DFT results

1. P21/c HfO₂ with 18.8% of the cations replaced by Dy, charge-balanced by O vacancies at 4.69% site concentration, zero external stress, random alloy modelled by one Hf₂₆Dy₆O₆₁ SQS: LDA (remark: not checked against measurements) mean optical permittivity 4.80
2. InGaZnO₄ (amorphous, low density, 4.75 g/cm³), O atom (bonded to 2 In, 1 Ga and 1 Zn; 3.16 Å from the defect) at an O vacancy holding one H (charge -1; as H on metal; the missing O was bonded to 2 In and 1 Zn; nearest metals Zn at 1.8 Å, In at 2.3 Å, In at 2.3 Å, Ga at 3.2 Å and Ga at 3.7 Å): HSE06 on r²SCAN geometries (remark: such values missed their lab check; a learned potential made the glass; metals trap two of the electrons, and in HSE06 such forms are almost never as stable as charge +1) quadrupole coupling C_Q of ¹⁷O -2.07 MHz
3. gas-phase dissociative electron attachment e⁻ + BMeBr → BBr⁻ + CH3: CCSD(T)//ωB97X-D3(BJ) (remark: not checked against measurements) thermochemical threshold energy at 0 K 2.54 eV
4. 1e⁻/1H⁺ reduction of [Fe(OH)₂(H₂O)₄]⁺(aq) to [Fe(OH)(H₂O)₅]⁺(aq): ωB97M-V/SMD//B3LYP-D4 with no outer waters (remark: this method missed its lab check; the method's mean absolute error on like measurements is 0.49 V) standard reduction potential vs SHE 1.05 V
5. amorphous hydrogenated silicon-rich nitride (SiN:H) with 13 atomic percent hydrogen (simulation cell Si₅₂N₅₆H₁₆), reaction Si-N + H2O → Si-OH + H-N of one molecule with one Si-N bond, at one 1.73 Å bond picked as typical, with the attacked Si bonded to 1 H, 2 N and 1 Si, and the leaving N to 3 Si at angles of 108° and 127° to the bond: r²SCAN+rVV10 (remark: this method missed its lab check on reaction energies; the glass is a bond-switching model; the attacked bond doesn't fully break) free energy of reaction (each gas at 1 bar, 25 °C) 1.00 eV, free energy of reaction (each gas at 1 bar, 400 °C) 1.62 eV, free energy of reaction (each gas at 1 bar, 900 °C) 2.42 eV
6. aqueous cleavage of the Si-Si bond of SiH(OH)-SiH2 in the ring SiH(OH)(SiH2)3 (a cluster model of amorphous silicon) by HF2⁻, 3 additional explicit water molecules, 1 M etchant, associative mechanism: LC-ωPBE-D3(BJ)/SMD//B3LYP-D4 (remark: this method missed its lab check) Gibbs energy barrier at 25 °C (largest rise from the reactants or any minimum reached first) 52.1 kJ/mol, log10 of the Eyring rate per bond in s⁻¹ (25 °C, 1 mol/L of etchant) 3.7
7. the gas-phase dissociation Si(OH)(OtBu)3 → Si(OtBu)3 + OH: r²SCAN-D4//ωB97X-D3(BJ) (remark: not checked against measurements) bond dissociation energy at 0 K 5.63 eV
8. Ir(111) with adsorbed CH₃NC(CH₃)O: rev-vdW-DF2 shortest bond from adsorbate N to surface Ir 2.07 Å, shortest bond from adsorbate O to surface Ir 2.06 Å, longest C-N bond length within the adsorbate 1.46 Å, C-C bond length within the adsorbate 1.51 Å, C-O bond length within the adsorbate 1.29 Å